DFT results

AgBO2 [Cc, No. 9]
functional: r2SCAN
elastic constant (C11): 14.7 GPa
elastic constant (C12): 16.9 GPa
elastic constant (C13): 23.8 GPa
elastic constant (C22): 53.6 GPa
elastic constant (C23): 24.6 GPa
elastic constant (C33): 151 GPa

Ag3Ge5P6 [I-43m, No. 217]
functional: r2SCAN
elastic constant (C11): 110 GPa
elastic constant (C12): 55.3 GPa
elastic constant (C44): 53.1 GPa

Ag2GeHgS2Se2 [C2, No. 5]
functional: r2SCAN+rVV10 and r2SCAN
elastic constant (C11): 49.1 GPa
elastic constant (C12): 31.3 GPa
elastic constant (C13): 30.2 GPa
elastic constant (C22): 51.7 GPa
elastic constant (C23): 39.7 GPa
elastic constant (C33): 70.6 GPa

Ag(O2)F [C2221]
functional: r2SCAN and HSE06
elastic constant (C11): 28.2 GPa
elastic constant (C12): 22.9 GPa
elastic constant (C13): 17.0 GPa
elastic constant (C22): 57.8 GPa
elastic constant (C23): 18.2 GPa
elastic constant (C33): 27.7 GPa

CdMg2Se2Te [Cmc21, No. 36]
functional: r2SCAN+rVV10 and r2SCAN
elastic constant (C11): 68.4 GPa
elastic constant (C12): 39.7 GPa
elastic constant (C13): 33.7 GPa
elastic constant (C22): 67.6 GPa
elastic constant (C23): 33.3 GPa
elastic constant (C33): 77.3 GPa

Ba2BiO4 [C2, No. 5]
functional: r2SCAN
elastic constant (C46): -5.3 GPa

AgAl2CuS4 [I-42m, No. 121]
functional: r2SCAN
elastic constant (C11): 106 GPa
elastic constant (C12): 73.6 GPa
elastic constant (C13): 66.9 GPa
elastic constant (C33): 102 GPa
elastic constant (C44): 34.7 GPa
elastic constant (C66): 44.9 GPa

VO2F [Cc]
functional: r2SCAN
elastic constant (C44): 66.5 GPa
elastic constant (C55): 30.9 GPa
elastic constant (C66): 64.2 GPa
elastic constant (C15): -11.3 GPa
elastic constant (C25): -0.6 GPa
elastic constant (C35): -13.7 GPa

HgZnSe2 [P-4m2]
functional: r2SCAN+rVV10 and r2SCAN
elastic constant (C11): 91.5 GPa
elastic constant (C12): 35.1 GPa
elastic constant (C13): 53.2 GPa
elastic constant (C33): 77.8 GPa
elastic constant (C44): 25.1 GPa
elastic constant (C66): 11.2 GPa

In2O7V2 [Cm, No. 8]
functional: r2SCAN+U and HSE06
elastic constant (C46): 7.4 GPa

Cu2Ga2Te3S [C2]
functional: r2SCAN+rVV10 and r2SCAN
elastic constant (C11): 103 GPa
elastic constant (C12): 50.5 GPa
elastic constant (C13): 37.5 GPa
elastic constant (C22): 89.2 GPa
elastic constant (C23): 51.5 GPa
elastic constant (C33): 103 GPa

Ba4In6O13 [Iba2, No. 45]
functional: r2SCAN
elastic constant (C11): 191 GPa
elastic constant (C12): 90.0 GPa
elastic constant (C13): 63.8 GPa
elastic constant (C22): 169 GPa
elastic constant (C23): 83.8 GPa
elastic constant (C33): 195 GPa